Computed values

Task: estimate the B3LYP-D4/C-PCM result for the transition state in the aqueous oxidation of the Ge-Ge bond of GeH2(GeH3)-GeH3 (a cluster model of germanium) by HO2⁻ (4 further explicit waters, etchant at 1 mol/L, one-step oxidation; at this point: 2 Ge-O bonds form, Ge-Ge breaks, O-O breaks and H transfer).
Answer: distance between the central Ge and the leaving Ge 2.580 angstrom, magnitude of the imaginary wavenumber 499 cm-1, Ge···O distance for the bond being formed 2.229 angstrom and ∠(forming bond, bond to LG) 54 deg

Task: estimate the HISS result for interstitial H in amorphous In-Si oxide (In:Si = 5:1) (remark: a learned potential made the glass; not checked against measurements).
Answer: standard deviation σ over samples of the transition energy level ε(+1/-1), based on the energetically preferred site of each charge state, with q = -1 limited to hydride geometries 0.14 eV

Task: estimate the HISS result for the C_Si-B_Si associate in β-Si3N4 (space group P63/m, #176) (net spin moment: 1 μB for charge 0, 0 μB for charge -1, metastable defect configuration for charge -1) (remark: the pair isn't bound at some charges; such values missed their lab check).
Answer: relaxation energy in charge state 0, from the equilibrium geometry of charge state -1 0.99 eV, S (q = 0, from the q = -1 geometry) 13, accepting-mode phonon energy ħΩ for charge state 0, along the 0/-1 configuration coordinate 70 meV, relaxation energy in charge state -1, from the equilibrium geometry of charge state 0 1.04 eV, S (q = -1, from the q = 0 geometry) 12 and accepting-mode phonon energy ħΩ for charge state -1, along the 0/-1 configuration coordinate 77 meV

Q: What does r²SCAN give for an O atom (bonded to 2 In, 1 Ga and 1 Zn; 3.42 Å from the defect) at an O vacancy (charge 0; the missing O was bonded to 2 Ga; nearest metals Ga at 1.7 Å, Ga at 1.7 Å, Zn at 2.7 Å, Ga at 2.9 Å and Zn at 3.1 Å) in amorphous In-Ga-Zn oxide (In:Ga:Zn = 1:4:1) (remark: not checked against measurements; a learned potential made the glass; with the core hole its sign may differ)?
A: The initial-state O 1s core-level binding energy shift relative to the O average in the defect-free film is -0.27 eV and the initial-state O 1s core-level shift (CLS) from the same atom's binding energy in the pristine structure is 0.11 eV.